Computed values

Formula; Space group; System; Theory; Remark; Result
HfO2; Pca21; C on O's site next to Zr on Hf's site, charge -1, spin 1/2, on the O site with 4 Hf at a mean 2.18 Å, about C1 symmetry, nucleus: O with 3 Hf at 2.02 to 2.16 Å, 2.84 Å from the atom with the most spin; HSE; "this charge is never the stable one; the electron may be partly the host's own"; "Fermi contact hyperfine coupling a_iso of ¹⁷O -6.43 MHz; A_dip(¹⁷O) (A∥ = A_iso + 2A_dip) -2.74 MHz; electric quadrupole interaction constant eQV_zz/h of O-17 1.79 MHz; nuclear quadrupole coupling asymmetry η 0.49; ∫(ρ↑ − ρ↓) dV over the atom's Voronoi cell 0.015 electrons; site-projected net spin of s character (PAW sphere) 0.001 electrons"
alpha-Al2O3; -; zinc–germanium defect pair (Zn_Al–Ge_Al), charge +1, spin 1/2, about C1 symmetry, nucleus: O with 3 Al at 1.85 to 1.95 Å and 1 Zn at 1.93 Å, 2.7 Å from the atom with the most spin; PBEsol on HSE06 geometries; -; "Fermi contact hyperfine coupling a_iso of ¹⁷O -14.2 MHz; A_dip(¹⁷O) (A∥ = A_iso + 2A_dip) -21.5 MHz; electric quadrupole interaction constant eQV_zz/h of O-17 -3.46 MHz; ∫(ρ↑ − ρ↓) dV over the atom's Voronoi cell 0.131 electrons"
monoclinic ZrO2; P2_1/c; palladium substituting for zirconium, charge -3, spin 1/2, about C1 symmetry, nucleus: O with 2 Zr at 1.96 to 2.05 Å and 1 Pd at 2.16 Å, 2.16 Å from the atom with the most spin; PBEsol on HSE06 geometries; -; "Fermi contact hyperfine coupling a_iso of ¹⁷O -49.8 MHz; A_dip(¹⁷O) (A∥ = A_iso + 2A_dip) -8.68 MHz; electric quadrupole interaction constant eQV_zz/h of O-17 -1.63 MHz; ∫(ρ↑ − ρ↓) dV over the atom's Voronoi cell 0.062 electrons"